Calculated properties

the study of a defect in HSE06 (with r2SCAN's lattice and size correction) gives an oxygen dopant on a phosphorus site in Cd1 Ga4 P4 S1 in #160 a defect acceptor charge transition level (CTL) relative to EV from the HSE06 hybrid functional of 1.35 eV, a min(ET − EV, EC − ET) for the deepest defect level in HSE06 of 1.00 eV and a HSE06 depth of the O donor level below the CBM of 1.00 eV.
the study of a defect in HSE06 (in r2SCAN+rVV10's lattice) gives Mn on In's site in SrIn2Te2Se2 in Cccm a defect acceptor charge transition level (CTL) relative to EV from the HSE06 hybrid functional of 0.43 eV and a min(ET − EV, EC − ET) for the deepest defect level in HSE06 of 0.43 eV.
the study of a defect in HSE06 (with r2SCAN's lattice and size correction) predicts that a copper dopant on a zinc site in magnesium zinc selenide (MgZn₂Se₃) in #9 has a defect acceptor charge transition level (CTL) relative to EV from the HSE06 hybrid functional of 0.90 eV and a min(ET − EV, EC − ET) for the deepest defect level in HSE06 of 0.90 eV.
the study of a defect in HSE06 (with r2SCAN+rVV10's lattice and size correction) gives a niobium dopant on a molybdenum site in I-copper(I) tetrathiomolybdate a defect acceptor charge transition level (CTL) relative to EV from the HSE06 hybrid functional of 0.41 eV and a min(ET − EV, EC − ET) for the deepest defect level in HSE06 of 0.41 eV.
the study of a defect in HSE06 (with r2SCAN+rVV10's lattice and size correction) predicts that an antimony dopant on a tin site in tin sesquioxide in #148 has a defect acceptor charge transition level (CTL) relative to EV from the HSE06 hybrid functional of 2.18 eV, a min(ET − EV, EC − ET) for the deepest defect level in HSE06 of 1.07 eV and a dopant donor level below the CBM (HSE06) of 1.07 eV.
the study of a defect in HSE06 (on r2SCAN's structures) predicts that an oxygen dopant on a nitrogen site in Li1 N3 Si2 in #36 has a defect acceptor charge transition level (CTL) relative to EV from the HSE06 hybrid functional of 4.80 eV, a min(ET − EV, EC − ET) for the deepest defect level in HSE06 of 1.71 eV and a dopant donor level below the CBM (HSE06) of 1.71 eV.
the study of a defect in HSE06 (with r2SCAN+rVV10's lattice and size correction) predicts that an aluminum dopant on a germanium site in Ag2 Ge1 Mg1 Se4 in #82 has a defect acceptor charge transition level (CTL) relative to EV from the HSE06 hybrid functional of 0.25 eV and a min(ET − EV, EC − ET) for the deepest defect level in HSE06 of 0.25 eV.
the study of a defect in HSE06 (with r2SCAN+rVV10's lattice and size correction) predicts that a sulfur dopant on a nitrogen site in nitronium hexafluoroarsenate in #12 has a defect acceptor charge transition level (CTL) relative to EV from the HSE06 hybrid functional of 3.51 eV, a min(ET − EV, EC − ET) for the deepest defect level in HSE06 of 2.60 eV and a dopant donor level below the CBM (HSE06) of 2.60 eV.
the study of a defect in HSE06 (with r2SCAN's lattice and size correction) predicts that a zinc dopant on a gallium site in copper beryllium gallium telluride (CuBe₂GaTe₄) in #121 has a defect acceptor charge transition level (CTL) relative to EV from the HSE06 hybrid functional of 0.22 eV and a min(ET − EV, EC − ET) for the deepest defect level in HSE06 of 0.22 eV.
a hydrogen-like model (on r2SCAN's band mass) predicts that a missing lanthanum atom in La1 S1 Se1 in #14 (remark: a hydrogen-like estimate) has a defect acceptor charge transition level (CTL) relative to EV from the HSE06 hybrid functional of 0.00 eV and a min(ET − EV, EC − ET) for the deepest defect level in HSE06 of 0.04 eV.
the study of a defect in HSE06 (with r2SCAN's lattice and size correction) gives a tantalum dopant on a silicon site in Cd2 P4 Si1 Sn1 in #82 a defect acceptor charge transition level (CTL) relative to EV from the HSE06 hybrid functional of 1.84 eV, a min(ET − EV, EC − ET) for the deepest defect level in HSE06 of 0.86 eV and a HSE06 depth of the Ta donor level below the CBM of 0.86 eV.
the study of a defect in HSE06 (with r2SCAN's lattice and size correction) gives a niobium dopant on a hafnium site in lanthanum neodymium hafnium oxide (La₃NdHf₄O₁₄) in #166 (remark: 4f levels left out) a defect acceptor charge transition level (CTL) relative to EV from the HSE06 hybrid functional of 4.85 eV, a min(ET − EV, EC − ET) for the deepest defect level in HSE06 of 1.82 eV and a dopant donor level below the CBM (HSE06) of 1.82 eV.
the study of a defect in HSE06 (with r2SCAN+rVV10's lattice and size correction) gives a missing arsenic atom in As1 Se2 in #5 a defect acceptor charge transition level (CTL) relative to EV from the HSE06 hybrid functional of 1.12 eV, an energy distance from the As vacancy's deepest charge transition level to the closer band edge with the HSE06 hybrid functional of 0.67 eV and a depth of the defect donor level from the conduction band edge (HSE06 hybrid functional) of 0.67 eV.